First-principles data

TaNiSb2 (space group #62) | DFT (r2SCAN) | density 10.66 g/cm³ | energy above competing phases 170 meV/atom | cohesive energy 4.52 eV/atom | states at Fermi level 0.40 per eV per atom
SrRhAsF (space group #129) | DFT (r2SCAN) | density 6.41 g/cm³ | energy above competing phases -30 meV/atom | cohesive energy 4.92 eV/atom | states at Fermi level 0.33 per eV per atom
BeThN2 (space group #63) | DFT (r2SCAN) | density 9.47 g/cm³ | cohesive energy 6.39 eV/atom; vs expt.: BeThN2 (hexagonal): density = 9.464 g/cm³ (X-ray density)
TiWO4 (space group #109) | DFT (r2SCAN) | density 7.50 g/cm³ | energy above competing phases 89 meV/atom | cohesive energy 6.61 eV/atom | states at Fermi level 0.24 per eV per atom
MgHg2Cd2Se5 (space group I-4m2) | r2SCAN+rVV10 | density 6.17 g/cm³ | energy above competing phases 19 meV/atom | cohesive energy 2.61 eV/atom
Sc5AsS6 (space group P1) | DFT (r2SCAN) | density 3.19 g/cm³ | energy above competing phases 33 meV/atom | cohesive energy 5.46 eV/atom
Ag2HgSnSe3S (space group #8) | r2SCAN+rVV10 | density 6.27 g/cm³ | energy above competing phases 24 meV/atom | cohesive energy 2.98 eV/atom
Ti2BiO (space group Immm) | DFT (r2SCAN) | density 7.23 g/cm³ | energy above competing phases 161 meV/atom | cohesive energy 4.98 eV/atom | states at Fermi level 0.53 per eV per atom
CsTa3Si6N12 (space group #189) | DFT (r2SCAN) | density 5.84 g/cm³ | energy above competing phases 45 meV/atom | cohesive energy 6.22 eV/atom | states at Fermi level 0.17 per eV per atom
Mo4SiB4 (space group #115) | DFT (r2SCAN) | density 8.02 g/cm³ | energy above competing phases 95 meV/atom | cohesive energy 6.18 eV/atom | states at Fermi level 0.38 per eV per atom
Mg3Zn11O14 (space group #146) | r2SCAN+rVV10 | density 6.31 g/cm³ | energy above competing phases 59 meV/atom | cohesive energy 4.18 eV/atom
Rb2HgSe2 (space group C2/m) | r2SCAN+rVV10 | density 4.44 g/cm³ | energy above competing phases 26 meV/atom | cohesive energy 2.54 eV/atom